We ran r²SCAN on the Ru_i defect in hexagonal La2O3 in P-3m1, No. 164 (remark: this charge state isn't settled) and found that its Bader charge of the Ru atom in charge state +4 is 1.56 e.
When interstitial Ru in ceria (CeO2) in Fm-3m is calculated with r²SCAN, the Bader charge of the Ru atom in charge state +4 is 1.59 e, the Bader charge of the Ru atom in charge state +3 is 1.40 e and the Bader charge of the Ru atom in charge state +2 is 1.21 e.
When the Ru_Ti defect in Pb2ZrTiO6 in R3m, No. 160 is calculated with r²SCAN, the Bader charge of the Ru atom in charge state -2 is 1.28 e.
When the Ru_i defect in 2H-MoSe2 is calculated with r2SCAN+rVV10 (remark: this charge state isn't settled), the Bader charge of the Ru atom in charge state +1 is 0.36 e and the Bader charge of the Ru atom in charge state 0 is 0.23 e.
We ran r²SCAN on the Ru_Ba defect in tetragonal perovskite BaTiO3 (remark: the perfect host is probably unstable at 0 K) and found that its Bader charge of the Ru atom in charge state -2 is 0.54 e.
When the Ru_i defect in cuprite (Cu2O) is calculated with r²SCAN (remark: the guest may have taken a host atom's site; this charge state isn't settled), the Bader charge of the Ru atom in charge state +1 is 0.56 e.
We ran r2SCAN+rVV10 on the added Ru atom (originally bonded to 3 Ru) carrying 2 HCOO on adatom-bearing Ru(0001) (in-plane supercell area: 1.57 nm2) (remark: its electronic state is in doubt) and found that its atomic charge of Ru from Bader analysis is 0.51 e, its Q_Bader(ligands, total) is -1.22 e, its outward movement of the Ru atom is -0.01 angstrom, its shortest surface bond of the Ru atom is 2.32 angstrom and its number of bonds still linking the Ru atom to the surface is 4.
When Ru on Y's site in rhombohedral YOF in R-3m is calculated with r²SCAN, the Bader charge of the Ru atom in charge state +3 is 2.29 e, the Bader charge of the Ru atom in charge state +2 is 2.05 e, the Bader charge of the Ru atom in charge state +1 is 1.77 e, the Bader charge of the Ru atom in charge state 0 is 1.50 e, the Bader charge of the Ru atom in charge state -1 is 1.05 e and the Bader charge of the Ru atom in charge state -2 is 0.62 e.
We ran r2SCAN+rVV10 on the Ru_i defect in ZnTe and found that its Bader charge of the Ru atom in charge state +2 is 0.16 e, its Bader charge of the Ru atom in charge state 0 is -0.02 e and its Bader charge of the Ru atom in charge state -2 is -0.48 e.
When the Ru_i defect in tungstenite (WS2) in P63/mmc, No. 194 is calculated with r2SCAN+rVV10, the Bader charge of the Ru atom in charge state +2 is 0.74 e, the Bader charge of the Ru atom in charge state -1 is 0.31 e and the Bader charge of the Ru atom in charge state -2 is 0.23 e.
We ran r2SCAN+rVV10 on the Ru_i defect in 2H-WSe2 and found that its Bader charge of the Ru atom in charge state +2 is 0.52 e, its Bader charge of the Ru atom in charge state +1 is 0.34 e, its Bader charge of the Ru atom in charge state -1 is 0.06 e and its Bader charge of the Ru atom in charge state -2 is -0.03 e.
When interstitial Ru in zinc-blende AlP in F-43m is calculated with r²SCAN, the Bader charge of the Ru atom in charge state +2 is -0.23 e, the Bader charge of the Ru atom in charge state +1 is -0.41 e, the Bader charge of the Ru atom in charge state 0 is -0.58 e and the Bader charge of the Ru atom in charge state -2 is -1.01 e.
We ran r²SCAN on the Ru_i defect in LiNbO3-type LiTaO3 and found that its Bader charge of the Ru atom in charge state +6 is 2.19 e, its Bader charge of the Ru atom in charge state +5 is 2.05 e, its Bader charge of the Ru atom in charge state +4 is 1.77 e, its Bader charge of the Ru atom in charge state +3 is 1.44 e, its Bader charge of the Ru atom in charge state +2 is 1.11 e and its Bader charge of the Ru atom in charge state 0 is 0.49 e.
We ran r²SCAN on the Ru_Ti defect in anatase TiO2 and found that its Bader charge of the Ru atom in charge state +4 is 2.53 e, its Bader charge of the Ru atom in charge state +3 is 2.44 e, its Bader charge of the Ru atom in charge state +2 is 2.33 e, its Bader charge of the Ru atom in charge state +1 is 2.23 e, its Bader charge of the Ru atom in charge state 0 is 2.00 e and its Bader charge of the Ru atom in charge state -1 is 1.72 e.
When the Ru_Ga defect in GaN is calculated with r²SCAN, the Bader charge of the Ru atom in charge state +3 is 1.62 e, the Bader charge of the Ru atom in charge state +2 is 1.47 e and the Bader charge of the Ru atom in charge state +1 is 1.28 e.
We ran r²SCAN on the Ru_i defect in Ge and found that its Bader charge of the Ru atom in charge state -1 is -0.37 e.